First-principles data

At the r2SCAN level, La2GaSi2 (#71) (remark: metallic, and in good metals electrons carry most of the heat) shows an electronic thermal conductivity by Wiedemann Franz at 300 K of 11 W/(m K), a bulk over shear modulus of 1.70, a longitudinal sound speed of 4.58 km/s, a transverse sound speed of 2.63 km/s, a mean sound speed of 2.92 km/s, a Debye temperature of 302 K and a minimum lattice thermal conductivity of 0.66 W/(m K).